B3LYP-D4/C-PCM predicts that the first transition state for Si–N bond cleavage in Si(NH2)3-N(CH3)2 (SiCN cluster model) by H3PO4 in water (3 further explicit waters, etchant at 1 mol/L, associative path; at this point: Si-O forms and H transfer) has a Si–N(leaving group) distance of 1.916 Å, an imaginary frequency magnitude of 63 cm-1, a length of the forming Si–O bond of 2.558 Å and a bond angle between the attacking and departing groups of 172 °.
HSE06 on r2SCAN geometries gives an O atom (bonded to 4 In at 2.09 to 2.22 Å) in amorphous phase of In-Ga-Zn-O with 2:2:1 cation stoichiometry (undefected host, quenched structure no. 8) (remark: such values missed their lab check; a learned potential made the glass) a ¹⁷O QCC (C_Q) of 1.44 MHz.